Relaxed structures from a DFT study of interstitial O near the interface of amorphous Al2O3 on amorphous InGa3Zn2O8

They can include metastable forms and reference structures, such as a clean host or a free molecule. Learned potentials proposed many of the starting structures, and made any amorphous part.

A periodic cell (Al104Ga60In20O317Zn40), relaxed in HSE06:
541
Lattice="11 11 0 -11 11 0 0 0 25.3497" pbc="T T T"
Ga -2.624 3.934 0.222
O -3.132 9.366 0.229
O 7.864 9.36 0.224
Ga -2.634 14.938 0.219
O 0.283 9.908 0.283
O 0.275 20.899 0.273
In 2.529 3.897 0.397
In 2.53 14.902 0.406
O -5.375 7.193 0.735
O 5.605 7.185 0.697
Zn -3.458 11.311 0.707
Zn 7.534 11.305 0.698
Zn -7.417 11.686 0.677
Zn 3.601 11.689 0.683
Ga -1.415 9.088 0.93
Ga -5.461 16.235 0.946
Ga 5.543 16.241 0.948
Ga -1.418 20.083 0.923
Ga 3.443 7.33 0.981
Ga 3.434 18.335 0.987
O -2.05 5.489 1.147
O 3.683 5.462 1.12
O -2.058 16.49 1.145
O 3.686 16.469 1.125
In -0.021 6.191 1.24
O 1.516 7.718 1.181
O -5.215 14.188 1.196
O 5.79 14.188 1.199
In -0.028 17.192 1.234
O 1.508 18.716 1.178
O -2.012 2.856 1.597
O -2.026 13.86 1.597
O 0.34 0.993 1.729
Zn -0.063 2.881 1.654
O -7.724 10.128 1.749
O 3.284 10.127 1.746
O 0.342 12.003 1.746
O -8.035 13.31 1.674
O 2.972 13.312 1.676
Zn -0.078 13.888 1.664
Zn -9.566 9.696 1.885
Zn 1.442 9.693 1.893
O -2.021 10.544 2.146
O 8.977 10.542 2.139
O -4.719 11.356 2.193
O 6.278 11.356 2.191
O 0.738 4.484 2.344
O -1.128 7.8 2.325
O 0.734 15.49 2.344
O -1.128 18.799 2.325
Ga -4.959 13.1 2.614
Ga 6.044 13.101 2.616
O 3.931 7.818 2.748
O -5.015 5.513 2.787
Zn -2.699 6.416 2.769
O -7.077 7.822 2.753
O -5.015 16.515 2.781
Zn -2.699 17.416 2.769
O -3.755 8.003 3.114
O 7.242 8.004 3.089
Ga -0.715 11.389 3.137
Ga 10.285 11.39 3.126
Zn -2.313 3.673 3.275
Ga -5.393 7.292 3.309
Ga 5.61 7.291 3.317
Zn -2.326 14.675 3.277
Ga -7.159 9.888 3.46
Ga 3.85 9.888 3.456
In -3.72 10.01 3.474
In 7.284 10.009 3.466
Ga -8.179 13.027 3.457
Ga 2.822 13.028 3.458
O 0.372 9.844 3.59
O 0.369 20.846 3.588
O 0.945 6.736 3.886
O -3.725 13.447 3.939
O 7.28 13.45 3.937
O -6.351 13.547 3.856
O 4.651 13.547 3.858
Zn -6.231 15.582 3.904
Zn 4.767 15.584 3.906
O 0.945 17.741 3.896
Ga -0.294 8.086 3.958
Ga -0.294 19.09 3.959
Ga 1.257 4.827 4.079
O -8.14 11.368 4.14
O 2.868 11.367 4.138
Ga 1.255 15.832 4.078
O -0.997 1.834 4.281
O -2.311 5.239 4.302
Zn 2.799 7.142 4.286
O -1.002 12.836 4.287
O -2.316 16.241 4.306
Zn 2.801 18.145 4.3
O -5.589 9.763 4.39
O 5.419 9.756 4.385
O 1.757 2.965 4.577
O 1.754 13.965 4.573
O 3.099 5.218 4.664
O 3.095 16.216 4.666
O 8.609 10.675 4.95
O -8.053 8.928 5.015
O 2.955 8.922 5.006
O -2.388 10.675 4.954
O -5.88 7.221 5.14
O 5.136 7.216 5.141
Zn -9.411 10.348 5.118
Zn 1.599 10.344 5.113
Ga -2.704 12.518 5.214
Ga 8.3 12.518 5.206
O -0.981 8.022 5.625
Ga -5.531 13.458 5.564
Ga 5.47 13.461 5.564
O -5.103 15.262 5.619
O 5.894 15.265 5.621
O -0.985 19.028 5.628
O 0.516 4.702 5.819
O 0.514 15.705 5.817
Zn -0.305 2.911 5.867
Zn -0.309 13.917 5.864
Ga 4.609 8.845 5.956
Ga -6.397 8.851 5.964
O -4.368 12.16 6.117
O 6.636 12.167 6.119
In -3.204 4.979 6.2
In -3.203 15.979 6.208
Zn 4.795 5.862 6.412
Zn 4.793 16.869 6.416
O -2.253 2.856 6.491
In 2.428 3.866 6.522
O -2.256 13.856 6.501
In 2.431 14.87 6.514
Zn -0.263 6.342 6.584
Zn -0.264 17.345 6.58
In -1.903 9.567 6.7
In 9.105 9.577 6.701
O 0.584 10.3 6.697
O -6.962 13.448 6.74
O 4.037 13.45 6.736
O 0.57 21.305 6.7
O -6.476 10.441 6.987
O 4.529 10.437 6.975
O -3.924 9.177 7.229
O 7.085 9.178 7.227
Ga -4.707 10.82 7.378
Ga 6.295 10.819 7.37
O 0.952 13.484 7.444
O 0.951 2.477 7.452
O -1.825 5.722 7.46
O 1.326 7.065 7.466
O -1.823 16.728 7.465
O 1.311 18.08 7.468
O 3.619 5.09 7.734
O -4.706 6.012 7.655
O 3.609 16.097 7.735
O -4.7 17.014 7.652
O -6.794 8.046 7.779
O 4.215 8.042 7.763
Ga 0.855 8.755 7.773
Zn -9.512 11.604 7.783
Zn 1.486 11.611 7.765
Ga 0.847 19.767 7.788
O -2.142 11.258 8.09
O 8.857 11.262 8.081
O -0.895 8.814 8.432
Ga -6.565 12.927 8.45
Ga 4.431 12.919 8.444
In -2.966 13.217 8.486
In 8.028 13.209 8.468
O -0.896 19.866 8.482
Ga 3.852 9.778 8.647
Zn 2.87 6.705 8.691
Ga -7.147 9.785 8.662
O -4.884 12.168 8.697
O 6.111 12.159 8.697
Zn 2.847 17.7 8.7
In -4.842 7.824 8.778
In 6.168 7.827 8.771
O -8.97 9.539 8.914
O 2.035 9.508 8.917
O -7.855 11.744 8.894
O 3.14 11.728 8.87
Ga -5.558 15.837 8.943
Ga 5.436 15.833 8.944
O -3.892 3.982 9.051
O -3.882 14.994 9.055
Ga 0.361 2.747 9.223
Zn -2.234 5.118 9.225
Ga 0.369 13.751 9.214
Zn -2.228 16.133 9.234
O -1.367 3.208 9.517
O -1.351 14.225 9.532
O -5.531 9.704 9.624
O 5.46 9.694 9.62
O 4.475 14.298 9.645
O 0.254 0.879 9.706
O 0.259 11.884 9.692
O -6.514 14.305 9.654
O 1.606 3.963 9.834
Ga 9.595 10.935 9.781
Ga -1.412 10.974 9.796
Ga -1.519 7.905 9.886
O 1.597 14.96 9.853
Ga -1.508 18.917 9.925
O -6.138 6.292 9.979
O 4.856 6.301 9.963
O -3.232 7.305 9.955
O -3.23 18.335 9.97
O -0.948 6.236 10.351
Zn 1.928 11.043 10.357
Zn -9.069 11.066 10.381
O -0.959 17.239 10.375
O 2.11 6.92 10.633
Zn -4.711 11.245 10.566
Zn 6.277 11.23 10.562
O -2.788 12.035 10.565
O 8.208 11.992 10.563
O 2.05 17.927 10.601
Ga 3.078 3.359 10.829
Ga 3.073 14.35 10.829
O -1.197 9.481 10.94
O -1.208 20.48 10.994
In 0.73 5.423 11.16
In 0.712 16.408 11.201
O -8.03 9.804 11.354
O 2.968 9.8 11.353
O 2.443 12.745 11.513
O -8.558 12.773 11.537
In -1.87 2.573 11.655
Zn -3.151 6.299 11.73
In -1.844 13.634 11.67
Zn -3.164 17.33 11.738
Ga 4.439 6.369 11.765
Ga 4.488 17.339 11.79
Ga 2.2 8.277 11.912
Ga 2.195 19.266 11.879
O -0.035 3.543 11.971
O 3.557 4.672 12.045
O 3.57 15.654 12.043
O -2.807 4.426 12.137
O -5.675 12.022 12.072
O 5.309 11.991 12.075
O -0.02 14.575 12.069
O -2.82 15.47 12.135
O -4.889 6.886 12.448
O 6.073 6.923 12.413
Zn -7.302 11.132 12.551
Zn 3.658 11.141 12.554
O -0.689 1.111 12.842
Ga 1.096 1.563 12.835
Ga -1.131 9.095 12.778
O -0.707 12.106 12.786
Ga 1.073 12.545 12.792
Ga -1.141 20.098 12.847
O -2.469 7.832 12.903
O 3.494 7.459 12.99
O 0.63 8.316 12.995
O 3.494 18.444 12.951
O -2.501 18.849 12.969
O 0.637 19.335 12.995
O 0.596 5.646 13.278
O 0.676 16.66 13.304
Ga 6.18 12.823 13.42
Ga -4.807 12.872 13.41
O -9.01 11.092 13.536
O 1.944 11.058 13.531
Ga -4.191 8.211 13.611
Ga 6.742 8.244 13.552
O -2.965 13.126 13.601
O 8.023 13.088 13.618
Al 0.046 4.049 13.684
O 5.972 14.63 13.675
O -5.003 14.677 13.689
Al -3.196 4.049 13.819
Zn 4.123 4.151 13.78
O -4.436 10.008 13.78
O 6.581 10.038 13.799
Al -3.169 15.104 13.827
Al 0.157 15.076 13.841
Zn 4.087 15.083 13.778
O 1.383 13.805 14.034
O 1.297 2.876 14.075
Al 0.683 7.048 14.283
O -1.275 10.063 14.331
Al 0.727 18.077 14.283
O 9.725 10.031 14.428
Ga -1.557 11.982 14.54
O -1.46 4.017 14.588
Ga 9.457 11.949 14.587
O -1.46 15.041 14.589
O -3.53 5.558 14.768
Al -7.243 7.487 14.78
Al 3.734 7.491 14.833
O -3.491 16.616 14.797
O 4.218 5.71 15.038
O 4.181 16.668 15.007
O -5.309 7.574 15.071
O 5.785 7.617 15.102
O -7.623 9.289 15.083
O 3.357 9.295 15.098
O 5.53 12.344 15.139
O -5.47 12.357 15.109
Al -8.968 10.48 15.161
Al 1.978 10.462 15.165
O 2.083 6.772 15.261
O -0.703 7.297 15.312
Al -4.506 10.834 15.304
Al 6.51 10.84 15.335
O 2.114 17.826 15.282
O -0.651 18.295 15.324
O 3.321 3.431 15.507
O 3.312 14.407 15.536
Al -5.141 5.755 15.607
Al -5.105 16.796 15.634
Al -2.264 6.476 15.683
Al -2.207 17.501 15.729
Al 1.473 2.518 15.848
O -2.889 8.183 15.776
Al -1.134 9.031 15.789
Al 1.514 13.515 15.816
O -0.432 1.91 15.888
Al 2.57 5.123 15.893
O -2.912 11.397 15.869
O 8.1 11.373 15.923
O -0.435 12.922 15.854
O 0.85 15.303 15.868
Al 2.547 16.137 15.861
Al -1.024 20.006 15.931
O -8.679 11.97 16.049
O 0.698 20.669 16.044
O 0.882 4.279 16.13
O 0.661 9.64 16.092
O 2.301 11.939 16.07
O -2.7 19.224 16.096
Al -6.169 13.699 16.161
Al 4.823 13.684 16.185
Al -1.116 3.578 16.391
Al -1.127 14.582 16.373
O -5.247 9.803 16.5
O 5.775 9.8 16.522
O -5.132 15.126 16.483
O 5.85 15.113 16.49
Al -4.442 8.182 16.694
Al 6.63 8.216 16.745
Al -6.908 9.349 16.717
Al 4.11 9.364 16.715
O -2.835 2.877 16.948
O -1.945 5.19 16.901
O -1.947 16.196 16.931
O -6.866 7.651 17.049
O 4.092 7.654 17.001
O -2.82 13.879 16.952
O -4.239 6.352 17.139
O -4.257 17.38 17.18
Al -3.61 4.428 17.342
Al -3.609 15.422 17.359
O -1.605 9.351 17.531
Al -2.914 12.207 17.452
Al 8.062 12.221 17.484
O 2.718 5.311 17.632
O -8.051 10.202 17.627
O 2.653 16.316 17.605
O 2.988 10.202 17.663
O -6.589 12.94 17.655
O 4.393 12.939 17.683
O 1.636 2.53 17.815
Al 1.272 9.64 17.799
O 1.645 13.594 17.773
Al 1.197 20.628 17.775
Al -8.223 12.027 17.917
Al 2.768 12.038 17.934
O -0.719 20.122 18.12
O -0.612 3.461 18.221
Al 1.282 4.33 18.249
Al 2.964 6.979 18.164
O 1.488 7.948 18.248
O -0.565 14.504 18.189
Al 2.949 17.983 18.156
O 1.492 18.969 18.241
O -4.342 11.609 18.316
O 6.631 11.622 18.332
Al 1.285 15.36 18.348
O -4.107 8.507 18.418
O 6.923 8.54 18.472
O -0.549 9.194 18.506
O 9.459 11.823 18.493
O -1.54 11.921 18.548
Al 0.022 1.809 18.564
O 0.231 5.707 18.62
O -10.017 11.203 18.606
O 1.02 11.252 18.595
Al 0.048 12.849 18.551
O 0.219 16.753 18.604
Al -3.644 6.832 18.901
Al -3.658 17.841 18.934
Al -1.435 5.047 18.963
O -1.885 6.877 19.045
Al -0.109 7.373 19.039
Al -1.439 16.079 18.952
Al -0.155 18.455 18.963
O -3.382 4.794 19.068
O -3.394 15.792 19.079
O -1.912 17.878 19.086
Al -5.755 12.557 19.202
Al 5.234 12.553 19.227
Al -4.531 10.048 19.33
Al 6.474 10.073 19.397
Al 9.562 10.258 19.351
Al -1.512 10.413 19.468
O -6.165 9.355 19.672
O 4.818 9.367 19.668
O -7.492 11.934 19.657
O 3.498 11.931 19.691
O 3.566 6.817 19.793
O 3.563 17.801 19.78
O 1.981 4.251 20.047
O -4.93 6.445 20.073
O 6.062 6.447 20.1
O -4.933 13.917 20.121
O 6.056 13.929 20.133
O 1.988 15.265 20.073
O -2.994 10.046 20.248
O 8.066 10.075 20.223
O 0.568 1.893 20.274
O 0.593 12.933 20.262
Al -9.915 11.147 20.489
Al 1.077 11.187 20.508
Al -4.758 15.704 20.522
Al 6.242 15.714 20.522
Al -5.99 7.827 20.643
Al 5.011 7.842 20.647
O 2.153 9.742 20.589
O -8.786 9.75 20.607
O -5.186 11.475 20.612
O 5.841 11.481 20.629
O -1.132 4.719 20.7
O 0.284 7.481 20.74
Al -7.108 10.485 20.677
Al 3.842 10.451 20.689
O -1.124 15.711 20.677
O 0.281 18.512 20.682
Al 3.038 5.487 20.804
Al 3.038 16.512 20.829
O -0.463 21.326 20.784
O -0.515 10.462 20.864
Al 1.417 3.047 21.226
Al 1.419 14.062 21.259
O 4.465 4.593 21.379
O 4.468 15.623 21.399
Al -4.34 12.826 21.474
Al 6.669 12.838 21.481
Al 0.132 16.842 21.531
Al 1.826 19.156 21.539
Al 0.161 5.798 21.58
Al 1.824 8.15 21.564
O 6.348 8.601 21.615
O -4.666 8.537 21.666
O 1.926 6.249 21.939
O -7.315 8.183 21.889
O 3.683 8.248 21.886
Al -3.323 9.547 21.922
Al 7.708 9.582 21.89
O 1.887 17.256 21.928
O -3.728 4.894 22.036
O -2.662 13.341 21.977
O 8.341 13.357 21.977
O -3.724 15.878 22.031
Al -2.036 15.222 22.146
Al -2.053 4.217 22.152
O -8.22 13.442 22.244
O -9.897 11.392 22.285
O 1.13 11.422 22.3
O 2.789 13.476 22.268
O 0.536 4 22.393
O 0.503 14.996 22.399
O -6.985 10.934 22.485
O 4.013 10.947 22.48
Al -0.279 10.209 22.638
Al -6.777 14.385 22.65
Al -0.28 21.177 22.597
O -1.811 9.059 22.73
Al 4.237 14.411 22.668
O -1.81 20.062 22.722
O -1.108 6.026 22.807
O -5.288 13.451 22.841
O 5.72 13.467 22.848
O -1.131 17.042 22.765
O -3.808 11.088 22.861
O 7.208 11.104 22.856
Al -8.425 11.821 23.041
O 0.906 19.826 23.041
O 0.908 8.846 23.053
Al 2.596 11.851 23.061
O 5.088 6.415 23.398
Al -4.348 16.776 23.434
Al -4.343 5.781 23.45
O -5.917 6.394 23.472
Al -6.696 7.922 23.487
Al 4.298 7.932 23.481
Al -5.535 10.813 23.534
Al 5.477 10.817 23.513
Al -2.481 12.356 23.463
Al 8.531 12.369 23.465
Al -1.671 18.479 23.546
Al -1.662 7.477 23.557
O -1.67 3.759 23.938
O -0.969 11.49 23.892
O 10.031 11.483 23.873
O -1.676 14.782 23.942
O -3.334 7.117 24.046
O -3.341 18.115 24.032
Al 0.093 3.977 24.062
O 5.465 9.16 24.144
Al 0.088 14.979 24.07
O -5.539 9.156 24.164
O -6.889 14.488 24.409
O 4.12 14.493 24.426
O -8.032 8.033 24.64
O 2.966 8.029 24.636
O -8.844 11.559 24.694
O 2.164 11.575 24.709
O -4.293 4.591 24.832
Al 1.134 8.4 24.791
Al -5.234 13.596 24.764
Al 5.775 13.597 24.77
O -4.308 15.592 24.823
Al 1.132 19.393 24.78
O -5.832 11.872 24.907
O 5.176 11.869 24.896
O -3.419 12.91 24.865
O 7.587 12.91 24.869
O 0.97 5.155 25.014
O -0.651 7.716 24.997
O 0.973 16.159 25.014
O -0.658 18.707 24.988
O 0.571 2.601 25.062
Al -4.344 8.195 25.069
Al 6.653 8.195 25.053
O 0.564 13.608 25.076
Al 0.444 0.757 25.213
Al 0.453 11.768 25.235
